Computed values

Ca₃PdZn₈ intermetallic (#166)
functional: r2SCAN meta-GGA
L* value: 89
CIE 1976 a* coordinate: -3
b*: 7
CIELAB chroma C*: 8